Calculated properties

formula; symmetry; system; theory; result
Cu2GeTe3; Cm; Pt_Cu defect, 1 in 10; DFT (r2SCAN); electronic DOS in a window of about ±0.4 eV centered on the Fermi energy 0.258 states/eV per atom
Zr4HfCN4; Imm2; -; DFT (r2SCAN); "a-axis length 3.253 angstrom; b-axis lattice constant 4.596 angstrom; lattice parameter c 16.28 angstrom; D_calc 8.340 g/cm^3; mean distance to the closest neighbouring atom 2.279 angstrom; minimum atomic pair distance r_min 2.254 angstrom"